First-principles data

DFT-r2SCAN gives Mg$_{2}$SeS [P$\bar{4}$m2] a principal EFG component V$_{zz}$ at the Mg site of -0.21 ×10²¹ V/m², a (V$_{xx}$ − V$_{yy}$)/V$_{zz}$ at the Mg site of 0.79, a Mg NQCC (absolute value) of 1.03 MHz, a highest-frequency Mg NQR line of 0.282 MHz, a principal EFG component V$_{zz}$ at the Se site of 2.84 ×10²¹ V/m² and a (V$_{xx}$ − V$_{yy}$)/V$_{zz}$ at the Se site of 0.00.